First-principles data

tetragonal hafnium oxide, (100) facet, t_film = 7.1 Å | vdW-DF-cx | IP 5.82 eV
ordered GaSe₀.₇₅S₀.₂₅ in P3m1, neutral H in an interstitial position (Hᵢ), 32-atom supercell at +2% equibiaxial strain parallel to (0001), pure elements as reservoirs | MACE-MPA-0+D3(BJ) (machine-learned potential) | E_f 0.64 eV